{"formula": "orthorhombic CuSn", "sg": "Pnma", "xc": "r2SCAN", "electrons per atom (filled shells, Cu 3d)": 9.7, "band centre from the Fermi level (filled shells, Cu 3d) [eV]": -3.47, "electrons per atom (filled shells, Sn 5s)": 1.6, "band centre from the Fermi level (filled shells, Sn 5s) [eV]": -7.10, "electrons per atom (filled shells, Sn 5p)": 2.7, "band centre from the Fermi level (filled shells, Sn 5p) [eV]": -3.51}
{"formula": "hexagonal LaGdZn6Si3", "sg": "P-6", "xc": "r2SCAN", "electrons per atom (filled shells, Gd 4f)": 7.1, "band centre from the Fermi level (filled shells, Gd 4f) [eV]": -5.79, "electrons per atom (filled shells, Zn 3d)": 9.9, "band centre from the Fermi level (filled shells, Zn 3d) [eV]": -8.09, "electrons per atom (filled shells, Si 3p)": 3.7, "band centre from the Fermi level (filled shells, Si 3p) [eV]": -3.42}
{"formula": "tetragonal LaMg2AuIn", "sg": "I4mm", "xc": "r2SCAN", "electrons per atom (filled shells, In 5s)": 1.4, "band centre from the Fermi level (filled shells, In 5s) [eV]": -5.57, "electrons per atom (filled shells, In 5p)": 3.0, "band centre from the Fermi level (filled shells, In 5p) [eV]": -1.70}
{"formula": "triclinic C12H11NO6", "sg": "P-1", "xc": "r²SCAN+rVV10", "electrons per atom (filled shells, N 2p)": 1.9, "band centre from the valence band top (filled shells, N 2p) [eV]": -7.59}
{"formula": "monoclinic BaSr3Pd", "sg": "Pc", "xc": "r²SCAN+rVV10", "electrons per atom (filled shells, Ba 5p)": 6.0, "band centre from the Fermi level (filled shells, Ba 5p) [eV]": -14.54, "electrons per atom (filled shells, Pd 4d)": 9.7, "band centre from the Fermi level (filled shells, Pd 4d) [eV]": -3.13}
{"formula": "tetragonal Y2Ir4GaSi3", "sg": "P-4m2", "xc": "r2SCAN", "electrons per atom (filled shells, Ga 4p)": 2.2, "band centre from the Fermi level (filled shells, Ga 4p) [eV]": -4.08, "electrons per atom (filled shells, Si 3p)": 2.8, "band centre from the Fermi level (filled shells, Si 3p) [eV]": -4.33}
{"formula": "orthorhombic dilithium hydroxide chloride (Li2(OH)Cl)", "sg": "Pnma", "xc": "r2SCAN", "electrons per atom (filled shells, O 2p)": 5.3, "band centre from the valence band top (filled shells, O 2p) [eV]": -1.43, "electrons per atom (filled shells, H 1s)": 0.3, "band centre from the valence band top (filled shells, H 1s) [eV]": -4.16, "electrons per atom (filled shells, Cl 3p)": 5.8, "band centre from the valence band top (filled shells, Cl 3p) [eV]": -1.13}
{"formula": "C11b HfPd2", "xc": "r2SCAN", "electrons per atom (filled shells, Hf 5d)": 2.8, "band centre from the Fermi level (filled shells, Hf 5d) [eV]": -2.64, "electrons per atom (filled shells, Pd 4d)": 9.2, "band centre from the Fermi level (filled shells, Pd 4d) [eV]": -3.16}